Cu₃Pd₅ in P4/mmm, applied [100]–[001] shear of +0.75% | DFT-r2SCAN | mean distance to the closest neighbouring atom: 2.608 Å | shortest Pd nearest-neighbour distance: 2.607 Å | longest center-to-vertex distance in the Pd coordination polyhedron: 2.804 Å
Zr2TiCN2 in P3m1, +3.6% shear strain between [0001] and [1-100] | DFT-r2SCAN | mean distance to the closest neighbouring atom: 2.219 Å | shortest C nearest-neighbour distance: 2.172 Å | longest center-to-vertex distance in the C coordination polyhedron: 2.303 Å